DFT results

BiSbTe3 (#10), substitutional In impurity at the Bi site, ordered alloy, chemical potentials referenced to the elemental phases / rev-vdW-DF2 with HSE06 band edges (remark: an unsure finite-size correction; not checked against measurements) / formation energy with Fermi level in mid gap: -0.02 eV / most stable charge with Fermi level in mid gap: 0.00 e
pristine monoclinic HfO2(001), C atom (bonded to 2 C and F) of intact adsorbed hexafluorobutadiene, 0.95 nm⁻² coverage / r2SCAN on r2SCAN+rVV10 geometries (remark: the surface is metastable, as it has a lower form; at best metastable, as a reacted form is lower; a bond of the surface opens) / Bader charge of C (ground state): 0.61 e / Bader charge of C (with the core hole, counting its charge): -0.64 e / adsorbate's gain of Bader electrons with the core hole (which overstates the charge transfer): 0.22